| Compound | Symmetry | Theory | Vickers hardness (empirical estimate) [GPa] | Longitudinal speed of sound in a polycrystal [km/s] | Transverse speed of sound in a polycrystal [km/s] | Elastic Debye temperature [K] |
|---|---|---|---|---|---|---|
| Al4 As1 P3 | P-43m | DFT (PBEsol) | 6.669 | 7.228 | 4.030 | 483.9 |
| C1 Ge3 Si4 | P-43m | DFT (PBEsol) | 9.780 | 6.846 | 4.042 | 509.5 |